| Formula | Symmetry | System | Functional | Result |
|---|---|---|---|---|
| Ca7Sn3O2 | #65 | - | HSE | theoretical bandgap energy 0.00 eV |
| Ni15PtGe4 | P4/mmm | - | r2SCAN, at 300 K with vibrations | r2SCAN volume at room temperature including vibrational effects 11.36 Å^3/atom |
| Y3InN2 | #194 | element: In, at: M | r2SCAN, harmonic | lowest Γ-point optical phonon frequency (r2SCAN, negative if imaginary) 43 1/cm; maximum Γ-point phonon frequency ω_max (r²SCAN, no non-analytic term correction) 473 1/cm; lowest r2SCAN vibrational frequency among modes that double the unit cell (negative for an imaginary mode) 25 1/cm; max. imag. phonon freq. (r2SCAN, listed as negative, 0 if none) 0 1/cm; maximum phonon frequency (r2SCAN) 481 1/cm; average phonon frequency (r2SCAN) 233 1/cm |
| mitrofanovite Pt3Te4 | #166 | - | r2SCAN+D4 | bulk modulus B 62 GPa |
| MgZrN2 | #141 | - | r²SCAN | magnetic moment per atom 0.00 μB/atom |
| alpha-sodium metavanadate | - | - | Boltzmann equation in r2SCAN | off-diagonal share of the lattice thermal conductivity at room temperature from r2SCAN Boltzmann transport 33.05 %; lattice thermal conductivity anisotropy ratio κ_max/κ_min at room temperature (BTE, r2SCAN) 2.71; smallest eigenvalue of the κ_L tensor at room temperature (r2SCAN-BTE) 0.98 W/m·K; mean relative spectral width of the phonon modes at room temperature from Boltzmann transport theory at the r²SCAN level 7.73 %; isotropic average of the lattice thermal conductivity at room temperature at the r2SCAN level 1.55 W/m·K |
| Pd5In3(041) surface | #55 | - | r²SCAN | work function Φ 4.61 eV |
| ZnAlSbTe | #31 | temperature: 300, mass of: Zn, mass: 27.0 | Boltzmann equation in the hybrid HSE06, with Zn's mass set to 27 | orientationally averaged κ_ph at room temperature from the BTE with HSE06 force constants and an artificial mass for one element 22.10 W/m·K; lattice thermal conductivity along the most conductive direction at room temperature from the Boltzmann transport equation (HSE06, atomic mass of one element changed) 23.22 W/m·K; phonon thermal conductivity κ_ph in the lowest-κ direction at room temperature, from the Boltzmann equation with the HSE06 hybrid functional and a modified mass for one element 21.28 W/m·K; κ_L,max/κ_L,min at room temperature (HSE06 phonon BTE, mass of one element altered) 1.09; average isotopically pure lattice thermal conductivity at room temperature (BTE, HSE06, atomic mass of one element changed) 23.09 W/m·K; phonon ⟨Γ/ω⟩ at room temperature (HSE06, BTE, modified mass for one element) 0.65 % |
| ordered CdSn0.5Si0.5N2 | #31 | - | r²SCAN | shear modulus G 65 GPa; E-modulus 172 GPa |
| TiTaN | #129 | - | GGA-PBEsol | theoretical bandgap energy 0.00 eV |
| roquesite (copper indium sulfide) | - | - | r2SCAN+rVV10 | magnetic moment per atom 0.00 μB/atom |
| Ba4InTaO8 | #65 | - | HSE | volume per atom 16.5 Å^3/atom |